First-principles data

TiSi (Pnma), 0.2 at.% excess Ti | PBEsol + dilute-defect thermodynamics (remark: the same calculation in r2SCAN missed its lab check on diffusion in compounds) | apparent activation energy of b-axis diffusion at 300 °C, Si vacancy mechanism, formation plus migration 1.42 eV | apparent activation energy of b-axis diffusion at 300 °C, Ti vacancy mechanism, formation plus migration 7.11 eV | Q_eff ∥ b (300 °C, Ti antisite-vacancy pair, formation + migration) 1.31 eV | Q_eff for b-axis diffusion via divacancies at 300 °C, E_f + Em 5.23 eV | apparent activation energy for b-axis diffusion at 300 °C, Si interstitial mechanism, formation plus migration 7.42 eV
Hf(NEtMe)4 adsorbed on bare Ru(0001), coverage 0.63 per nm², intact | rev-vdW-DF2 (remark: the same calculation in r2SCAN+rVV10 missed its lab check) | E_slab+ads − E_slab − E_ads,free -3.34 eV